First-principles data

With HSE06 on r2SCAN+rVV10 geometries, we obtain for a vacuum-separated Hf0.5Zr0.5O2 (001) slab containing 6 cation planes and constructed from the non-centrosymmetric orthorhombic structure (space group Pca2_1) (polar axis c, Hf and Zr in alternate planes, with 1 × (O added as a peroxide) on each face per 26 Å² cell, faces named by its polarization as cut) (remark: not checked against measurements; the film left that phase as it relaxed, and what it became depends on the search; rough, as the bare film leaves this phase) an energy change from the bare film (per O added as a peroxide, taking up O2, negative if favorable) of 0.302 eV. With LDA on r2SCAN+rVV10 geometries, we obtain for a vacuum-separated HfO2 (101) slab containing 8 cation planes and constructed from the non-centrosymmetric orthorhombic structure (space group Pca2_1) (polar direction c, strained +1.5% along both in-plane directions, compensating ions added per 37 Å² cell: 1 OH⁻ on the positive side, 1 H⁺ on the negative side) (remark: not checked against measurements; the bare film is only metastable) an energy change from the bare film (per pair of charges put on the faces, taking up H2O, negative if favorable) of -3.079 eV. Calculations on a free-standing (101) film of 8 cation layers cut from polar orthorhombic (Pca21) ZrO2 (polar axis c, with 2 × (OH⁻ added on the positive face and H⁺ added on the negative face) per 37 Å² cell) with PBEsol on r2SCAN+rVV10 geometries (remark: not checked against measurements; includes the effect of the field from its faces' net charge; the bare film is only metastable; it may have no barrier to the lower form; only metastable) yield an energy change from the bare film (per pair of charges put on the faces, taking up H2O, negative if favorable) of -1.974 eV. With PBEsol on r2SCAN+rVV10 geometries, we obtain for a free-standing (0001) film of 6 cation layers cut from wurtzite (P63mc) ZnO (2×2 cell, with 1 × (Cl⁻ added on the positive face and H⁺ added on the negative face) per 36 Å² cell) (remark: not checked against measurements; unsure, as the film's gap is nearly or fully closed in r2SCAN+rVV10; includes the effect of the field from its faces' net charge; the bare film is only metastable) an energy change from the bare film (per pair of charges put on the faces, taking up HCl, negative if favorable) of -4.208 eV.